r2SCAN meta-GGA predicts that Ca5 Ga6 Mg1 [Immm] has a volume of 23 Å³/atom.

r2SCAN+rVV10 gives S4 Sb1 U1 [C2/m] a volume of 26 Å³/atom.